Computed values

[DFT-r2SCAN] Ba2Sr3Pd [Immm], (015) surface (remark: perhaps lowered by a distortion): surface formation energy = 0.4 J/m^2
[r2SCAN+rVV10] Sc3TlO [Pm-3m], (100) surface: surface formation energy = 1.4 J/m^2
[r2SCAN+rVV10] chalcopyrite AlAgTe2, (102) facet: surface formation energy = 0.5 J/m^2
[r2SCAN+rVV10] CsCl-type TlCa, (221) facet: surface formation energy = 0.9 J/m^2
[DFT-r2SCAN] chalcopyrite BeGeP2, (100) facet: surface formation energy = 1.2 J/m^2
[DFT-r2SCAN] Nb3Al2 [P4/mbm], (201) surface: surface formation energy = 2.5 J/m^2
[DFT-r2SCAN] spinel Al2MgS4, (100) facet: surface formation energy = 0.5 J/m^2
[DFT-r2SCAN] HoAlO3 [Pm-3m], (210) surface (remark: perhaps lowered by a distortion): surface formation energy = 1.5 J/m^2
[DFT-r2SCAN] BiAg2Ca5 [#140], (112) facet: surface formation energy = 0.6 J/m^2
[DFT-PBEsol] GaVTiN [#186], (10-12) facet: surface formation energy = 2.2 J/m^2
[DFT-PBEsol] InLa2N [#63], (150) facet: surface formation energy = 0.8 J/m^2
[DFT-r2SCAN] CaNdMgTaO6 [Pc], (111) surface: surface formation energy = 1.5 J/m^2
[DFT-r2SCAN] Sr2Si5N8 [#31], (001) facet (remark: may be polar): surface formation energy = 2.3 J/m^2
[DFT-r2SCAN] Al3Mn4Ti2 [#164], (10-12) facet: surface formation energy = 1.9 J/m^2
[DFT-r2SCAN] ScCuS2 [#156], (11-20) facet: surface formation energy = 0.7 J/m^2
[r2SCAN+rVV10] ordered Mg0.8Cd0.2Se [#82], (210) facet: surface formation energy = 0.6 J/m^2